NaICl2 in C2/c / DFT-PBEsol / electron effective mass 0.90 mₑ
CuAu-type IrNb, -1.5% strain applied along the [100] axis / DFT-PBEsol / lowest zone-center optical phonon frequency (negative if imaginary) 153.9 1/cm